First-principles data

With r²SCAN, we obtain for the (001) surface plane of S3SbSc (Pnma, #62) a surface energy of 0.5 J/m². Calculations on the (010) surface plane of N2O5Zr4 (Cc, #9) with r²SCAN yield a surface energy of 2.4 J/m². With r²SCAN+rVV10, we obtain for the (11-2) surface of Na2InAlSn4 (Cc) (remark: perhaps lowered by a distortion) a surface energy of 0.7 J/m². With r²SCAN+D4, we obtain for the (100) surface plane of AsRhSe (P2_13, #198) a surface energy of 1.3 J/m². Calculations on the (100) surface plane of scandium magnesium carbide Sc3MgC (Pm-3m, #221) with r²SCAN yield a surface energy of 1.2 J/m². Calculations on the (01-11) surface plane of α-trimagnesium diantimonide with r²SCAN yield a surface energy of 0.4 J/m². Calculations on the (100) surface plane of ordered Cd0.375Zn0.625Br2 (C2, #5) with r²SCAN+rVV10 yield a surface energy of 0.2 J/m². Calculations on the (0001) surface plane of lutetium copper zinc arsenide LuCuZnAs2 (P3m1, #156) with r²SCAN (remark: may be polar) yield a surface energy of 0.7 J/m². Calculations on the (201) surface plane of beryllium orthovanadate (P-4, #81) with r²SCAN (remark: may be polar) yield a surface energy of 0.8 J/m². Calculations on the (001) surface plane of gadolinium gold oxide GdAu3O6 (C2/c, #15) with r²SCAN yield a surface energy of 1.2 J/m². Calculations on the (112) surface plane of neodymium bismuth oxide Nd2BiO2 (Cmce, #64) with r²SCAN+rVV10 yield a surface energy of 1.1 J/m². Calculations on the (331) surface plane of RuRhAl2 intermetallic (Fm-3m, #225) with GGA-PBEsol yield a surface energy of 2.8 J/m². With r²SCAN, we obtain for the (100) surface plane of cadmium diarsenide (C222_1, #20) a surface energy of 0.4 J/m². With r²SCAN, we obtain for the (010) surface of MnGeO4 (Pmn21) a surface energy of 1.1 J/m². With r²SCAN, we obtain for the (100) surface plane of lead hafnium oxide (I4/m, #87) a surface energy of 0.4 J/m². With r²SCAN, we obtain for the (10-10) surface of Cd4TeS3 (P3m1) a surface energy of 0.3 J/m². Calculations on the (110) surface plane of ordered Ti2NbGa0.5Al0.5H (C2, #5) with r²SCAN yield a surface energy of 2.1 J/m². With r²SCAN, we obtain for the (100) surface plane of cesium aluminum oxide Cs3AlO3 (P2_1/c, #14) a surface energy of 0.2 J/m². With r²SCAN, we obtain for the (151) surface plane of tantalum tungsten boride TaW2B (Cmcm, #63) a surface energy of 3.8 J/m². With r²SCAN+rVV10, we obtain for the (001) surface plane of AlLiSiTe4 (Pm, #6) (another termination) (remark: may be polar) a surface energy of 0.4 J/m². Calculations on the (10-12) surface plane of H2SSc2 (P6_3/mmc, #194) with r²SCAN yield a surface energy of 1.4 J/m². With r²SCAN, we obtain for the (110) surface of Sc2CdZn (Fm-3m) a surface energy of 1.3 J/m². Calculations on the (001) surface plane of ordered PtSe0.25S0.75 (P-42m, #111) with r²SCAN (remark: may be polar) yield a surface energy of 1.1 J/m². Calculations on the (130) surface plane of rubidium barium oxide RbBa3O2 (Cmcm, #63) with r²SCAN yield a surface energy of 0.1 J/m².